Calculated properties

SrSnO₃ (space group #74), +2% biaxial strain in the (100) plane, other dimensions held
functional: DFT-PBEsol
electron effective mass m*: 0.34 m_0

KLiSn4Cl10 (space group I422), at 1.5 GPa
functional: DFT-r2SCAN
orientationally averaged effective hole mass (harmonic average): 1.109 m_0

Y₂Mn₃CoGa₄ (space group #115)
functional: DFT-r2SCAN
remark: not the ground state
total magnetic moment per atom: 1.18 μB per atom

Bi₃SbSeTe₅ (space group #160), +3% biaxial strain in the (0001) plane, other dimensions held
functional: rev-vdW-DF2
total energy per atom referenced to zero strain: 15.82 meV per atom
average in-plane stress (tensile positive): 2.392 GPa

trigonal Ge₂Bi₂Te₅, -2.4% biaxial strain in the (0001) plane
functional: rev-vdW-DF2
orientationally averaged effective hole mass (harmonic average): 0.093 m_0
total energy per atom referenced to zero strain: 8.687 meV per atom
average in-plane stress (tensile positive): -1.877 GPa

HfTa₃Nb₄ (space group #65)
functional: DFT-r2SCAN
D(E) averaged from about 0.2 eV below to about 0.2 eV above E_F: 1.492 states/eV per atom

Na3Ag3Bi2 (space group R-3m)
functional: DFT-PBEsol
cell volume per atom: 25.7 Å^3/atom

Al₄Bi₃Sb (space group #107)
functional: DFT-r2SCAN
remark: doubtful: it relaxed to a cell whose proportions differ from the given one's by over 8%; without LO-TO splitting
highest phonon wavenumber at q = 0 (without LO–TO splitting): 328 cm-1